optB88-vdW//r2SCAN+rVV10 predicts that the reaction MoCp2H2 → MoH(C5H5)2* + H* (MoCp2H2 = bis(cyclopentadienyl)dihydridomolybdenum) at a full inhibitor layer of (dimethylamino)trimethylsilane (bound by SiMe3(NMe2) → SiC5H14N* + ½ H2; 2.0 per nm²), less one molecule per cell, on bare Mo(110) surface (in-plane cell area 1.54 nm²) (remark: not checked against measurements) has a reaction energy (from the separated reactants to the adsorbed products) of -3.11 eV.
optB88-vdW//r2SCAN+rVV10 predicts that the reaction O-H* + Mo(NMe2)4 → O-Mo(NMe2)3* + HNMe2 (Mo(NMe2)4 = tetrakis(dimethylamido)molybdenum) at a full inhibitor layer of (dimethylamino)trimethylsilane (bound by SiMe3(NMe2) + H* → SiC3H9* + C2H7N; 2.8 per nm²), less one molecule per cell, on amorphous SiO2 surface with an OH density of 4.1 nm⁻² (in-plane cell area 1.45 nm²) (remark: not checked against measurements; one patch of a glass that a learned potential made; the slab has a lower form) has a reaction energy (from the separated reactants to the separated products) of -0.41 eV.
rev-vdW-DF2 predicts that the reaction SiN* → N* + Si* on Ru(0001) (remark: not checked against measurements) has a reaction energy (each species adsorbed separately) of -0.55 eV.
ωB97M-V//r2SCAN+rVV10 predicts that the reaction [C5H9O2]* + HfCl4 → Cl* + [C5H9O2]HfCl3 at a full inhibitor layer of pivalic acid (bound by tBuCOOH + NH2* → C5H9O2* + NH3; 3.4 per nm²), less one molecule per cell, on a-Si3N4 with an areal density of 4.3 per nm² for NH2 and 4.3 per nm² for NH (in-plane cell area 1.16 nm²) (remark: not checked against measurements; its edge-sharing tetrahedra may be unusually reactive; one patch of a glass that a learned potential made; the slab has a lower form) has a reaction energy (from the separated reactants to the adsorbed products) of -0.89 eV and a reaction energy (from the separated reactants to the separated products) of 0.15 eV.
r2SCAN+rVV10//rev-vdW-DF2 predicts that the elementary step CH3NCH* + * → CH2NCH* + H* on Ir(111) (remark: not checked against measurements) has a reaction energy (each species adsorbed separately) of 0.16 eV.
r2SCAN+rVV10//rev-vdW-DF2 gives the elementary step *BOC(CF3)(CHC(CF3)(O)) → *hfac + *B over Rh(211) (hfac: hexafluoroacetylacetonate) (remark: not checked against measurements; the slab's lower magnetic state isn't used) a reaction energy (each species adsorbed separately) of 0.46 eV.
PBE0-D3(BJ) on r2SCAN+rVV10 geometries gives the reaction Si-CH3 + H2O → Si-OH + CH4 of one molecule with one Si-CH3 bond in organosilica glass (SiCOH) with Si:CH3 = 3:1 (model composition Si30C10O55H30) (arithmetic mean across 3 typical bonds) (remark: the same calculation in r2SCAN+rVV10 missed its lab check on reaction energies; the glass is a bond-switching model) a reaction energy (from the free gas and the empty glass, with the by-product removed to the gas, negative if favourable) of -1.01 eV.